{"compound": "Immm V3B4(001) on R-3m Ba3As2O8(0001), fit 2", "method": "r2SCAN+rVV10", "remark": "this method failed a lab check: work of separation", "ideal work of separation [J/m^2]": 0.582}
{"compound": "bismuth selenide (0001)/RbSmS2(0001)", "method": "r2SCAN+rVV10", "ideal work of separation [J/m^2]": 0.289, "shortest film–substrate distance [Å]": 3.60, "potential step due to the interface dipole [eV]": 2.56}